Computed values

DFT-PBEsol predicts that rhombohedral PtCu3 [R-3m] (on the lattice of PtNi3) has a theoretical VBM–CBM gap of 0.00 eV. Experimentally, unstrained PtCu3 (disordered fcc (A1), Fm-3m) has a band gap of 0 eV (metallic, no gap).
HSE03 gives rhombohedral CdTlAs3O6 [R3] a theoretical VBM–CBM gap of 3.35 eV.
DD-r²SCANH gives TiAuAl [F-43m] a theoretical VBM–CBM gap of 1.00 eV.
DFT-HSE06 predicts that TiAu2Zn [P4/mmm] has a theoretical VBM–CBM gap of 0.00 eV.
DFT-r2SCAN predicts that SrHfO3 [Cmcm] has a theoretical VBM–CBM gap of 3.59 eV. Experimentally, SrHfO3 (cubic perovskite, Pm-3m) has a band gap of 6.1 eV.
rMGGAC gives beta-BaZrP2O8 a theoretical VBM–CBM gap of 4.82 eV.
DFT-HSE06 gives MgZr2Pd3 [P4/mmm] a theoretical VBM–CBM gap of 0.00 eV.
M05 gives trigonal K3HCl2 [P-3m1] (-0.75% uniaxial strain along [11-20]) a theoretical VBM–CBM gap of 5.60 eV.
RS-DDH predicts that triclinic HgGaBr4 [P-1] has a theoretical VBM–CBM gap of 4.02 eV.
DFT-r2SCAN gives chalcopyrite AgGaS2 [I-42d] (+1.5% uniaxial strain along [001]) a theoretical VBM–CBM gap of 1.54 eV. Measurements on unstrained AgGaS2 (I-42d) find a band gap of 2.7 eV (300 K, thermal gap).
DFT-HSE06 gives cubic Ba2ScRuO6 [Fm-3m] (remark: not the ground state) a theoretical VBM–CBM gap of 1.89 eV.
DFT-r2SCAN gives hexagonal AlCu [P6/mmm] (-2.4% uniaxial strain along [1-100]) a theoretical VBM–CBM gap of 0.00 eV. Experimentally, unstrained AlCu (body-centered orthorhombic) has a band gap of 0 eV (metallic, no gap).